TiSi7C8 (#8), neutral missing carbon atom (site 1 of 8), 32-atom cell by HSE06 => theoretical maximum bandgap in the neighbourhood of the Fermi energy 1.246 eV, theoretical energy of the lowest unoccupied state relative to the highest occupied state 0.134 eV
YSc2InN4 (Cmmm) by PBEsol => theoretical maximum bandgap in the neighbourhood of the Fermi energy 0.706 eV, theoretical energy of the lowest unoccupied state relative to the highest occupied state 0.706 eV
wurtzite MgSe, carbon dopant on a selenium site, 1 in 24 by LDA => theoretical maximum bandgap in the neighbourhood of the Fermi energy 1.650 eV; vs experiment: undoped MgSe (zinc blende, F-43m): band gap = 4.05 eV (300 K)
W2MoTe6 (#187), bismuth dopant on a molybdenum site, 1 in 4 by r²SCAN+rVV10 (remark: doubtful) => theoretical maximum bandgap in the neighbourhood of the Fermi energy 0.323 eV